Simulation summary

tetragonal ZrPdPtSi2 [#119]; MACE-MPA-0 (machine-learned potential) (remark: doubtful); mixing energy relative to ZrPt2Si2 and ZrPd2Si2 in the I4/mmm structure -22.00 meV per atom